DFT results

Q: What does SOGGA11 give for Zn4ScSr (Pmmm)?
A: The energy of formation is -0.22 eV per atom.

Task: estimate the HSE result for CdSrBaBr6 (Imm2).
Answer: energy of formation -1.86 eV per atom

Task: estimate the r²SCAN result for Rh2WMg (P4/mmm).
Answer: energy of formation -0.33 eV per atom

Q: What does BEEF-vdW give for La2TeS (P63/mmc)?
A: The energy of formation is -1.89 eV per atom.

Q: What does optB86b-vdW give for AlCaSi (Cmcm)?
A: The energy of formation is -0.39 eV per atom.

Task: estimate the N12 result for Rb2SiGeH6 (Pm).
Answer: energy of formation -0.04 eV per atom

Task: estimate the GGA-PBEsol result for Sc2Pd4ZnGa (P4/mmm).
Answer: energy of formation -0.83 eV per atom

Task: estimate the mBEEF result for Ca2NiPtN (P4/mmm).
Answer: energy of formation -0.69 eV per atom